Ag4SO (P-43m) by BLYP → effective mass of electrons 0.35 m_e
rhombohedral MoS2, 2D sheet, 1L nanosheet by DFT (LDA) → effective mass of electrons 0.44 m_e
Al2SeS (P6_3mc) by DFT (LDA) → effective mass of electrons 0.47 m_e
InBr (Cmcm), sheet, 2 layers by DFT (LDA) → effective mass of electrons 0.21 m_e
Sn3GeSSe7 (Pm), 2D sheet, 2-layer stack by DFT (LDA) (remark: doubtful) → effective mass of electrons 0.30 m_e
1T-HfS2 (P-3m1), 2D sheet, 1L nanosheet by rev-vdW-DF2 → effective mass of electrons 0.40 m_e
Cd4MgS4Te (I-4m2) by WC → effective mass of electrons 0.11 m_e
SnMg2GeO6 (R3) by DFT (PBEsol) → effective mass of electrons 0.30 m_e
Sc3LuGd4O12 (P-1) by DFT (PBE) (remark: doubtful) → effective mass of electrons 4.94 m_e
ZnSiN2 (R3m) by DFT (PBE) → effective mass of electrons 0.21 m_e
MoWTe4 (Cm) by r2SCAN+rVV10 (remark: doubtful) → effective mass of electrons 0.53 m_e
Al3Sc2YN6 (P2/m) by DFT (PBEsol) → effective mass of electrons 0.26 m_e
SnSiO4 (C2221) by PW91 → effective mass of electrons 0.56 m_e
GaInSe2 (R3m) by PBE+D3 → effective mass of electrons 0.07 m_e
AlScO3 (R3c) by DFT (PBE) (remark: doubtful) → effective mass of electrons 2.77 m_e
GaIn4P5 (Imm2) by DFT (PBEsol) → effective mass of electrons 0.06 m_e